orthorhombic AlAu3 (space group Pmmn) by r²SCAN => ratio of absorption cross-section to particle volume for a small sphere suspended in water at wavelengths of 400 to 700 nm 21 μm²/μm³, ratio of absorption cross-section to particle volume for a small sphere suspended in water at wavelengths of 700 to 1350 nm 2.1 μm²/μm³